DFT results

| Crystal | Symmetry | Case | Functional | Result |
|---|---|---|---|---|
| Ba4SiGe3 | Cm | +1.6% uniaxial strain along [010] | r2SCAN+SOC | density of electronic states g(E) within roughly 0.2 eV on either side of the Fermi level 0.274 states/eV per atom |
| HfZrMo4O16 | C2 | -0.5% biaxial strain parallel to (001) | r²SCAN | calculated energy gap 3.3 eV |